crystal  symmetry  system  theory  remark  result
rhombohedral BaSrSn2F12  R-3m  -  WC  doubtful: it includes the strain energy of another functional's geometry  heat of formation -3.2 eV atom⁻¹
rhombohedral HfZr7C4N  R3m  -  HISS  -  mixing energy relative to Hf8C4N and Zr8C4N in the R-3m structure -1.380 meV atom⁻¹
trigonal TiNb5Al2C4  P3m1  -  HISS  -  density of states within about 0.4 eV of the Fermi energy 0.222 states/eV per atom
orthorhombic In2NP  Pmm2  neutral In vacancy (V_{In}) (next to 4 P), vs. pure elements, 24 atoms/cell  DFT-r2SCAN  -  E_f 2.5 eV